According to DFT-LDA, CdHg5Te6 (space group No. 5) (under biaxial strain of +3% in the (001) plane) has a computed smallest direct gap of 0.438 eV.
At the DFT (PBEsol) level, cadmium orthotellurate (space group No. 14) (under biaxial strain of +3% in the (010) plane) shows a mean electron effective mass of 0.16 electron masses.
According to optB88-vdW, NaFeSn2O6 (space group No. 15) (remark: not the ground state) has a largest spin moment on one atom of 4.023 μB.
According to SevenNet-l3i5+D3(BJ) (machine-learned potential), BaTiO3 (space group Amm2) has an energy relative to the C2221 structure of -6.45 meV/atom.
At the GFN1-xTB (tight binding) level, SiSn (space group No. 44) shows a volume of 27.1 Å³ per atom.
At the SevenNet-0+D3(BJ) (machine-learned potential) level, ScYAl2N4 (space group No. 10) (under biaxial strain of -3% in the (010) plane) shows a volume of 10.3 Å³ per atom.
At the DFT (PBE) level, In2ScAlN4 (space group No. 156) shows a bulk modulus of 139 GPa.
At the DFT (PBEsol) level, Zr3CN (space group No. 148) (under biaxial strain of -3% in the (0001) plane) shows a strain normal to the (0001) plane of 2.211 %.
According to DFT (PBEsol), TaNbC2 (space group P-6m2) (at 5 GPa) has a volume of 12.7 Å³ per atom.
According to DFT (PBEsol), VPd3Ni2SiGe2 (space group No. 6) (under biaxial strain of +2.4% in the (001) plane) has a longest distance from Pd to its first shell of neighbours of 3.133 Å and a strain normal to the (001) plane of -3.867 %.
Experiment gives MgO (rock-salt, Fm-3m) a band gap of 7.8 eV (approximate). According to DFT-LDA, MgO (space group P42/mnm) has a computed smallest direct gap of 3.544 eV.
According to PBE+D4, Sb2OTe2 (space group No. 129) (remark: doubtful) has a density of states within about 0.2 eV of the Fermi level of 0.087 states/eV per atom.
At the DFT (PBE) level, matlockite-type BaFCl (space group P4/nmm) (+1.6% biaxial strain in the (001) plane) shows an energy relative to the unstrained cell of 1.690 meV/atom and a mean in-plane stress, positive in tension of 0.802 GPa.
According to DFT (PBE), rutile TiO2 (space group P42/mnm) (-0.75% biaxial strain in the (001) plane) has a lowest optical phonon at the zone centre (negative if imaginary) of -84.11 cm⁻¹.
At the DFT (PBE) level, SnSiO4 (space group No. 5) (under biaxial strain of -2% in the (001) plane) shows a lattice constant a of 5.213 Å, a lattice constant b of 9.240 Å, a lattice constant c of 9.073 Å, a density of 3.204 g/cm³, a mean distance to the nearest neighbour of 1.708 Å and a shortest distance from Si to its first shell of neighbours of 1.621 Å.
According to DFT (PBE), WMoO6 (space group No. 123) (pressurized to 2.5 GPa) has a computed band gap of 0.00 eV.